Calculated properties

crystal  case  functional  remark  log10 of the forward rate coefficient in s⁻¹ at 200 °C  log10 of the forward rate coefficient in s⁻¹ at 300 °C  log10 of the forward rate coefficient in s⁻¹ at 400 °C
the reaction Rh(C2H4)2(acac)* → Rh(CH3C(O)CHC(CH2)O)(C2H4)2* + H* on Rh(111) precovered with 10.2 H per nm²  1.57 nm² cell, acac: acetylacetonate  harmonic transition-state theory on RPBE//rev-vdW-DF2  may be too fast, as any rise to the separated fragments isn't counted; the reactant is unbound in this method, so this means little  8.0  8.9  9.5